MACE-MPA-0 (machine-learned potential) run on WMoB4 (space group P-6m2, no. 187) finished: E − E(P-3m1 order, 14% unlike pairs) = 7.286 meV/atom